Task: estimate the SevenNet-l3i5 (machine-learned potential) result for the neutral P vacancy (VP) in barium manganese rhodium phosphide (BaMnRhP2) (I-4m2, No. 119) (25-atom cell, from the pure elements).
Answer: defect formation enthalpy ΔH_f 2.73 eV

Q: What does PET-OMat-S (machine-learned potential) give for a neutral Zr vacancy (site 1 of 2) in Zr3Pt4Sb4 (I-42m) (33-atom cell, from the pure elements)?
A: The defect formation enthalpy ΔH_f is 3.33 eV.

Task: estimate the PET-OMat-S+D3(BJ) (machine-learned potential) result for a neutral N vacancy (site 6 of 8) in In4GaAl3N8 (Cm) (32-atom cell, from the pure elements).
Answer: defect formation enthalpy ΔH_f 1.40 eV

Q: What does DFT (PBEsol) give for neutral Se on the Bi site (SeBi) (site 2 of 2) in bismuth selenide (Bi2Se3) (P2_1/m, No. 11) (40-atom cell, Se-rich)?
A: The defect formation enthalpy ΔH_f is 1.02 eV.